Simulation summary

According to MACE-MPA-0 (machine-learned potential), V10Mo in C2/m has an average volume per atom of 13.5 Å³/atom.
According to PET-MAD-S 1.6 (machine-learned potential), Sc4PtCu2Al in R-3m has an average volume per atom of 17.8 Å³/atom.
According to MACE-MPA-0 (machine-learned potential), CeTiGe in P4/nmm has an average volume per atom of 21.8 Å³/atom.
At the DFT-PBEsol level, Mg6STeSe4 in C2/m shows an average volume per atom of 20.7 Å³/atom.